Relaxed structures from a DFT study of Cd on Al's site at the Sb core of the 90° Shockley partial in AlSb (F-43m)

They can include metastable forms and reference structures, such as a clean host or a free molecule. Learned potentials proposed many of the starting structures, and made any amorphous part.

The defect in the dipole's cell (Al287CdSb288, charge -1), relaxed in r2SCAN:
576
Lattice="21.3824 -21.4636 0.0156 23.9224 21.4636 -0.0279 0 0 17.4789" pbc="T T T"
Sb 22.252 -18.337 0.013
Al 24.749 -17.435 0.015
Sb 24.636 -14.757 0.01
Sb 17.066 -14.748 0.021
Al 19.59 -13.853 0.015
Sb 19.564 -11.169 0.011
Sb 27.092 -11.155 0.002
Sb 11.951 -11.142 0.009
Al 22.089 -10.281 0.007
Sb 22.126 -7.6 0.009
Sb 29.623 -7.618 0.001
Al 32.135 -6.753 0.024
Al 9.373 -6.661 0.018
Al 17.095 -6.685 0.001
Al 24.648 -6.703 0.005
Sb 32.198 -4.078 0.026
Sb 9.277 -3.982 0.019
Sb 24.777 -4.022 0.003
Al 4.176 -3.118 0.014
Al 19.791 -3.124 0.001
Al 27.302 -3.116 -0.004
Sb 20.164 -0.463 -0.003
Al 1.231 0.454 0.025
Sb 23.024 3.125 -0.001
Sb 15.637 3.263 -0.007
Al 25.56 4.038 -0.001
Al 18.128 4.081 0.004
Sb 33.339 6.648 0.04
Sb 18.205 6.736 0.009
Sb 25.69 6.713 0.002
Al 20.706 7.615 0.002
Al 28.229 7.599 0.009
Al 35.883 7.615 0.018
Sb 13.216 10.251 -0.013
Sb 20.73 10.281 0.008
Sb 28.27 10.282 0.003
Al 15.719 11.119 0.031
Al 23.233 11.185 -0.002
Al 30.805 11.177 0.017
Sb 23.192 13.86 -0.007
Sb 30.774 13.864 -0.002
Al 18.184 14.675 -0.006
Al 25.702 14.761 -0.009
Sb 25.584 17.436 -0.019
Al 20.551 18.307 -0.021
Sb 3.783 -0.452 0.093
Al 8.662 0.433 0.062
Al 33.277 3.934 0.106
Sb 15.693 13.777 0.078
Al 34.72 -3.266 0.221
Al 15.097 0.674 0.319
Sb 35.254 -0.661 0.753
Al 12.733 0.663 1.402
Sb 37.914 -0.639 1.93
Sb 13.323 -3.885 2.019
Al 13.264 -6.59 2.118
Sb 31.303 -0.529 2.13
Al 26.466 0.466 2.109
Sb 11.943 3.172 2.057
Al 7.071 4.078 2.14
Al 9.477 7.633 2.12
Sb 18.482 -18.32 2.192
Al 20.993 -17.426 2.197
Sb 20.87 -14.75 2.194
Sb 28.368 -14.724 2.17
Al 15.734 -13.859 2.197
Al 23.382 -13.86 2.192
Sb 15.765 -11.158 2.19
Sb 23.342 -11.183 2.189
Sb 30.831 -11.179 2.168
Al 33.349 -10.359 2.183
Al 18.298 -10.263 2.197
Al 25.849 -10.282 2.19
Al 10.7 -10.221 2.212
Sb 33.34 -7.712 2.19
Sb 18.338 -7.576 2.203
Sb 25.876 -7.61 2.188
Sb 10.708 -7.507 2.2
Al 20.879 -6.696 2.195
Al 28.388 -6.731 2.182
Sb 28.479 -4.057 2.181
Sb 5.495 -3.993 2.207
Sb 21.011 -4.016 2.201
Al 38.261 -3.282 2.191
Al 30.988 -3.195 2.202
Al 15.969 -3.064 2.16
Al 23.554 -3.111 2.186
Al 8.021 -3.037 2.243
Sb 23.906 -0.445 2.168
Al 19.043 0.445 2.219
Al 42.789 0.48 2.15
Sb 4.613 3.117 2.181
Sb 19.296 3.118 2.19
Sb 26.828 3.129 2.173
Cd 37.151 3.873 2.181
Al 21.804 4.027 2.19
Al 29.408 3.998 2.183
Al 14.387 4.15 2.15
Sb 21.929 6.701 2.188
Sb 29.51 6.688 2.186
Sb 37.131 6.703 2.178
Sb 14.454 6.791 2.186
Al 16.966 7.606 2.194
Al 24.443 7.613 2.188
Al 32.072 7.56 2.232
Sb 16.976 10.261 2.211
Sb 24.487 10.291 2.186
Sb 32.097 10.273 2.201
Al 19.472 11.159 2.192
Al 27.009 11.193 2.186
Sb 19.431 13.826 2.192
Sb 26.982 13.875 2.18
Al 21.924 14.737 2.18
Al 29.508 14.787 2.185
Sb 21.803 17.407 2.168
Al 24.289 18.331 2.164
Sb 23.928 21.002 2.17
Al 35.834 -6.853 2.304
Sb 16.55 -0.445 2.255
Al 5.106 0.461 2.251
Sb 34.426 2.99 2.332
Sb 35.8 -4.203 2.432
Sb 7.707 -0.364 2.412
Al 33.732 0.447 2.651
Sb 12.774 -0.401 3.934
Sb 14.508 -7.509 4.341
Al 12.166 -2.997 4.264
Sb 27.579 -0.458 4.335
Sb 41.503 -0.472 4.28
Al 30.083 0.46 4.264
Al 38.929 0.468 4.264
Sb 15.554 3.113 4.314
Al 10.742 4.119 4.266
Sb 10.724 6.775 4.293
Al 20.552 18.331 4.347
Sb 22.261 -18.333 4.38
Al 24.759 -17.433 4.382
Sb 17.064 -14.758 4.366
Sb 24.631 -14.762 4.376
Al 19.589 -13.863 4.376
Al 27.129 -13.867 4.37
Sb 11.954 -11.155 4.403
Sb 19.567 -11.179 4.374
Sb 27.077 -11.201 4.371
Al 22.09 -10.289 4.374
Al 29.58 -10.33 4.358
Al 14.488 -10.221 4.364
Sb 29.573 -7.677 4.367
Sb 22.13 -7.61 4.373
Al 32.093 -6.897 4.375
Al 17.072 -6.652 4.385
Al 24.648 -6.705 4.371
Al 9.454 -6.534 4.391
Sb 32.087 -4.263 4.365
Sb 39.484 -4.101 4.403
Sb 17.169 -3.964 4.395
Sb 24.773 -4.03 4.367
Sb 9.483 -3.803 4.394
Al 4.147 -3.13 4.38
Al 19.759 -3.104 4.383
Al 27.293 -3.129 4.364
Sb 3.779 -0.46 4.374
Al 15.273 0.426 4.412
Al 1.253 0.462 4.354
Al 22.707 0.456 4.392
Sb 23.039 3.124 4.371
Sb 30.629 3.095 4.411
Sb 38.619 3.093 4.425
Sb 8.247 3.259 4.356
Al 18.055 4.008 4.366
Al 25.575 4.034 4.362
Al 41.113 4.019 4.365
Sb 33.334 6.638 4.441
Sb 18.171 6.681 4.377
Sb 25.706 6.716 4.366
Al 13.217 7.642 4.366
Al 20.677 7.582 4.371
Al 28.245 7.613 4.366
Al 35.885 7.598 4.357
Sb 13.21 10.29 4.374
Sb 20.715 10.254 4.371
Sb 28.296 10.306 4.366
Al 15.729 11.108 4.403
Al 23.218 11.169 4.371
Al 30.835 11.224 4.375
Sb 15.714 13.755 4.447
Sb 23.18 13.844 4.365
Sb 30.841 13.932 4.364
Al 18.186 14.695 4.385
Al 25.689 14.748 4.361
Sb 25.564 17.422 4.35
Sb 20.151 -0.444 4.455
Al 33.254 3.923 4.503
Al 34.508 -3.305 4.609
Al 8.825 0.668 4.696
Sb 33.997 -0.687 5.14
Al 11.185 0.655 5.78
Sb 31.345 -0.676 6.313
Sb 11.916 3.168 6.433
Sb 15.769 -11.154 6.543
Sb 30.832 -11.185 6.542
Al 13.259 -6.591 6.547
Sb 13.313 -3.884 6.539
Al 30.954 -3.305 6.538
Sb 37.894 -0.53 6.473
Al 26.45 0.48 6.544
Al 42.783 0.465 6.465
Al 14.408 4.038 6.51
Sb 14.438 6.706 6.532
Sb 37.191 6.696 6.545
Al 9.484 7.62 6.495
Sb 26.97 13.856 6.544
Al 21.924 14.744 6.548
Al 29.494 14.76 6.543
Sb 21.807 17.42 6.536
Al 24.297 18.339 6.536
Sb 23.96 21.015 6.512
Sb 18.497 -18.329 6.568
Al 21.006 -17.432 6.574
Sb 20.865 -14.755 6.563
Sb 28.365 -14.718 6.571
Al 23.379 -13.866 6.564
Al 15.796 -13.847 6.552
Sb 23.334 -11.19 6.562
Al 18.307 -10.271 6.556
Al 25.842 -10.294 6.554
Al 33.34 -10.334 6.576
Al 10.695 -10.217 6.58
Sb 33.332 -7.685 6.586
Sb 18.347 -7.589 6.552
Sb 25.861 -7.624 6.558
Sb 10.705 -7.507 6.576
Al 35.838 -6.856 6.642
Al 28.374 -6.762 6.555
Al 20.887 -6.705 6.556
Sb 28.44 -4.098 6.556
Sb 5.469 -4.028 6.556
Sb 21.021 -4.029 6.552
Al 38.218 -3.202 6.57
Al 7.981 -3.06 6.559
Al 23.563 -3.12 6.555
Al 15.926 -3.032 6.602
Sb 23.929 -0.456 6.567
Al 4.892 0.451 6.602
Al 18.829 0.452 6.623
Sb 4.607 3.128 6.556
Sb 19.269 3.11 6.556
Sb 26.801 3.143 6.563
Al 21.791 4.013 6.551
Al 29.359 4.033 6.564
Al 37.31 4.003 6.58
Al 7.075 4.085 6.569
Sb 21.922 6.692 6.554
Sb 29.495 6.714 6.562
Al 16.943 7.578 6.562
Al 24.44 7.599 6.551
Al 32.053 7.593 6.591
Sb 16.968 10.24 6.585
Sb 24.482 10.278 6.552
Sb 32.088 10.295 6.57
Al 19.469 11.134 6.557
Al 27.005 11.176 6.55
Sb 19.441 13.799 6.554
Sb 35.803 -4.207 6.72
Sb 7.379 -0.441 6.653
Sb 34.749 3.092 6.688
Sb 16.219 -0.362 6.771
Al 35.468 0.504 7.014
Sb 11.152 -0.428 8.293
Al 11.795 -3.026 8.625
Al 39.145 0.445 8.597
Al 30.357 0.458 8.616
Al 10.755 4.103 8.63
Sb 24.639 -14.756 8.748
Sb 17.07 -14.748 8.747
Al 27.126 -13.818 8.743
Sb 19.562 -11.171 8.749
Sb 27.093 -11.154 8.742
Al 14.499 -10.263 8.734
Al 22.089 -10.281 8.747
Al 29.605 -10.285 8.727
Sb 14.539 -7.567 8.708
Sb 22.126 -7.601 8.748
Sb 29.623 -7.617 8.741
Al 17.093 -6.691 8.741
Al 24.649 -6.702 8.745
Sb 39.477 -4.137 8.726
Sb 17.224 -4.014 8.736
Sb 24.78 -4.021 8.744
Al 19.789 -3.127 8.742
Al 27.307 -3.114 8.737
Sb 20.163 -0.465 8.739
Sb 27.763 -0.453 8.663
Sb 41.654 -0.469 8.682
Al 22.687 0.459 8.726
Sb 8.313 3.123 8.721
Sb 23.02 3.125 8.743
Sb 30.699 3.115 8.71
Sb 15.635 3.263 8.732
Al 25.555 4.039 8.745
Al 41.117 4.033 8.728
Al 18.126 4.082 8.743
Sb 18.204 6.736 8.748
Sb 25.689 6.714 8.744
Sb 10.717 6.756 8.677
Al 13.223 7.599 8.716
Al 20.705 7.615 8.741
Al 28.228 7.601 8.748
Al 35.881 7.575 8.732
Sb 13.216 10.25 8.727
Sb 20.729 10.281 8.745
Sb 28.268 10.283 8.744
Al 23.232 11.186 8.737
Sb 23.191 13.861 8.734
Sb 30.773 13.863 8.738
Al 18.186 14.667 8.733
Al 25.702 14.761 8.731
Sb 25.585 17.436 8.721
Al 20.546 18.314 8.72
Sb 22.266 -18.337 8.758
Al 24.76 -17.433 8.757
Al 19.599 -13.854 8.751
Sb 11.958 -11.173 8.761
Al 32.134 -6.755 8.763
Al 9.371 -6.659 8.762
Sb 32.194 -4.079 8.764
Sb 9.276 -3.981 8.761
Al 4.177 -3.118 8.754
Sb 3.786 -0.452 8.834
Al 8.663 0.434 8.8
Al 1.235 0.453 8.766
Sb 38.59 3.086 8.765
Al 33.316 3.943 8.821
Sb 33.332 6.651 8.774
Al 15.72 11.117 8.77
Al 30.803 11.177 8.756
Sb 15.693 13.775 8.817
Al 34.715 -3.279 8.956
Al 15.096 0.674 9.058
Sb 35.247 -0.668 9.473
Al 12.732 0.663 10.141
Sb 37.893 -0.669 10.669
Sb 13.322 -3.889 10.758
Al 26.471 0.466 10.848
Sb 11.942 3.172 10.797
Sb 18.496 -18.321 10.931
Al 21.009 -17.421 10.937
Sb 20.875 -14.747 10.933
Sb 28.37 -14.722 10.909
Al 15.758 -13.893 10.936
Al 23.388 -13.856 10.931
Sb 15.749 -11.187 10.929
Sb 23.345 -11.18 10.928
Sb 30.831 -11.179 10.907
Al 33.35 -10.361 10.923
Al 18.29 -10.282 10.936
Al 25.853 -10.278 10.929
Sb 33.338 -7.713 10.929
Sb 18.331 -7.591 10.942
Sb 25.882 -7.605 10.927
Sb 10.708 -7.516 10.94
Al 20.874 -6.704 10.935
Al 28.394 -6.722 10.922
Al 13.262 -6.595 10.857
Sb 5.496 -3.993 10.947
Sb 21.01 -4.022 10.94
Sb 28.494 -4.045 10.921
Al 38.258 -3.309 10.93
Al 31.005 -3.176 10.944
Al 15.967 -3.067 10.9
Al 23.553 -3.113 10.925
Sb 31.345 -0.501 10.872
Sb 23.909 -0.446 10.908
Al 42.79 0.475 10.891
Sb 4.623 3.118 10.921
Sb 19.291 3.118 10.93
Sb 26.837 3.13 10.912
Al 37.192 3.894 10.933
Al 21.798 4.028 10.93
Al 29.421 3.998 10.922
Al 7.079 4.08 10.879
Al 14.386 4.15 10.889
Sb 37.134 6.616 10.919
Sb 21.927 6.702 10.928
Sb 29.51 6.689 10.926
Sb 14.454 6.791 10.925
Al 9.479 7.633 10.86
Al 16.966 7.606 10.934
Al 24.441 7.614 10.928
Sb 24.485 10.292 10.925
Sb 32.095 10.271 10.94
Al 19.473 11.156 10.931
Al 27.007 11.194 10.926
Sb 19.433 13.822 10.931
Sb 26.981 13.876 10.92
Al 21.923 14.74 10.919
Al 29.507 14.787 10.925
Sb 21.801 17.413 10.906
Al 24.29 18.33 10.903
Sb 23.93 21.001 10.91
Al 10.7 -10.233 10.952
Al 35.832 -6.859 11.043
Al 8.02 -3.034 10.982
Sb 16.548 -0.448 10.995
Al 19.04 0.444 10.958
Al 5.11 0.462 10.991
Al 32.07 7.561 10.971
Sb 16.976 10.261 10.95
Sb 34.537 3.038 11.067
Sb 35.793 -4.209 11.171
Sb 7.71 -0.362 11.151
Al 33.796 0.457 11.403
Sb 12.773 -0.402 12.673
Al 12.165 -2.998 13.002
Sb 41.489 -0.462 13.016
Al 30.097 0.464 13.001
Al 38.899 0.454 12.974
Al 10.743 4.119 13.007
Sb 10.724 6.775 13.033
Sb 22.276 -18.333 13.113
Al 24.77 -17.43 13.119
Sb 17.068 -14.759 13.119
Sb 24.634 -14.76 13.116
Al 19.598 -13.863 13.118
Al 27.132 -13.864 13.11
Sb 11.96 -11.184 13.13
Sb 19.565 -11.182 13.115
Sb 27.079 -11.198 13.11
Al 22.091 -10.289 13.113
Al 29.582 -10.327 13.097
Al 14.488 -10.232 13.107
Sb 29.575 -7.673 13.107
Sb 22.13 -7.61 13.112
Sb 14.506 -7.519 13.079
Al 32.096 -6.893 13.114
Al 17.07 -6.658 13.124
Al 24.649 -6.704 13.11
Al 9.452 -6.533 13.126
Sb 32.091 -4.258 13.106
Sb 39.486 -4.111 13.142
Sb 17.167 -3.969 13.133
Sb 24.777 -4.028 13.106
Sb 9.482 -3.802 13.131
Al 4.149 -3.131 13.119
Al 19.757 -3.107 13.121
Al 27.299 -3.127 13.103
Sb 3.783 -0.46 13.112
Sb 27.59 -0.454 13.072
Al 1.258 0.462 13.091
Al 22.705 0.456 13.128
Sb 15.552 3.112 13.053
Sb 23.037 3.124 13.107
Sb 30.668 3.096 13.136
Sb 38.567 3.113 13.085
Sb 8.249 3.26 13.098
Al 18.053 4.008 13.106
Al 25.573 4.035 13.096
Al 41.114 4.024 13.083
Sb 18.17 6.681 13.117
Sb 25.706 6.716 13.104
Al 13.217 7.642 13.106
Al 20.676 7.582 13.111
Al 28.245 7.615 13.106
Al 35.883 7.561 13.123
Sb 13.21 10.289 13.114
Sb 20.714 10.253 13.112
Sb 28.294 10.307 13.105
Al 15.729 11.107 13.143
Al 23.218 11.169 13.11
Al 30.833 11.223 13.116
Sb 23.18 13.844 13.103
Sb 30.841 13.931 13.102
Al 18.187 14.687 13.125
Al 25.688 14.748 13.101
Sb 25.565 17.422 13.089
Al 20.547 18.335 13.085
Sb 20.149 -0.446 13.193
Al 15.272 0.426 13.151
Sb 33.328 6.639 13.186
Sb 15.713 13.754 13.188
Al 33.304 3.93 13.265
Al 34.511 -3.301 13.351
Al 8.826 0.668 13.436
Sb 34.011 -0.679 13.893
Al 11.186 0.655 14.52
Sb 31.349 -0.671 15.054
Sb 37.89 -0.535 15.198
Al 42.784 0.463 15.203
Sb 11.916 3.168 15.174
Al 9.484 7.62 15.234
Sb 23.961 21.014 15.245
Sb 18.5 -18.33 15.285
Al 21.008 -17.431 15.294
Sb 20.865 -14.755 15.307
Sb 28.366 -14.718 15.311
Al 23.379 -13.866 15.304
Al 15.797 -13.846 15.309
Sb 15.769 -11.153 15.288
Sb 23.335 -11.189 15.301
Sb 30.832 -11.184 15.282
Al 18.307 -10.271 15.299
Al 25.843 -10.293 15.293
Al 33.34 -10.333 15.315
Al 10.694 -10.217 15.305
Sb 33.331 -7.684 15.325
Sb 18.347 -7.589 15.292
Sb 25.863 -7.623 15.297
Sb 10.705 -7.508 15.304
Al 28.375 -6.76 15.295
Al 20.887 -6.704 15.296
Al 13.259 -6.591 15.284
Sb 28.443 -4.096 15.296
Sb 5.469 -4.028 15.295
Sb 21.021 -4.029 15.29
Sb 13.313 -3.884 15.276
Al 30.958 -3.301 15.281
Al 38.217 -3.205 15.302
Al 7.981 -3.06 15.297
Al 23.563 -3.119 15.292
Al 15.925 -3.033 15.34
Sb 23.928 -0.456 15.302
Al 4.892 0.451 15.342
Al 26.449 0.481 15.277
Sb 4.607 3.128 15.297
Sb 19.269 3.11 15.295
Sb 26.805 3.143 15.289
Al 14.408 4.038 15.251
Al 21.791 4.013 15.288
Al 29.364 4.032 15.286
Al 37.314 4.004 15.319
Al 7.075 4.086 15.31
Sb 14.438 6.706 15.272
Sb 21.922 6.692 15.294
Sb 29.496 6.713 15.299
Sb 37.193 6.698 15.309
Al 16.943 7.578 15.303
Al 24.44 7.599 15.29
Al 32.054 7.592 15.347
Sb 16.967 10.24 15.326
Sb 24.482 10.278 15.291
Sb 32.088 10.294 15.307
Al 19.469 11.134 15.298
Al 27.005 11.176 15.291
Sb 19.441 13.798 15.297
Sb 26.97 13.856 15.284
Al 21.924 14.743 15.286
Al 29.494 14.76 15.282
Sb 21.807 17.419 15.27
Al 24.297 18.338 15.273
Al 35.837 -6.854 15.383
Sb 7.379 -0.441 15.392
Al 18.828 0.452 15.361
Sb 35.802 -4.206 15.463
Sb 16.219 -0.362 15.51
Sb 34.754 3.095 15.459
Al 35.476 0.507 15.779
Sb 11.152 -0.428 17.034
Al 39.17 0.444 17.303
Sb 14.541 -7.558 17.446
Al 11.796 -3.026 17.364
Sb 27.751 -0.455 17.399
Sb 41.667 -0.484 17.419
Al 30.342 0.457 17.355
Sb 30.669 3.115 17.439
Sb 38.65 3.054 17.421
Al 41.121 4.028 17.443
Al 10.753 4.103 17.371
Sb 10.716 6.756 17.417
Al 27.123 -13.819 17.482
Al 14.498 -10.252 17.477
Al 29.604 -10.285 17.466
Sb 39.475 -4.129 17.466
Sb 17.226 -4.009 17.474
Al 22.689 0.46 17.463
Sb 8.31 3.122 17.462
Al 13.222 7.6 17.456
